With PBEsol on r²SCAN geometries, we obtain for substitutional tungsten in Au (gold) in Fm-3m a magnetic moment of W of 0 μB.